DFT results

compound; space group; functional; result
Cu₂InAlSe₄; I-4; DFT (PBEsol); computed Eg (direct) 0.261 eV
Ti3Al5; Pmmm; r2SCAN meta-GGA; N(E) within ~0.2 eV of EF 0.530 states/eV per atom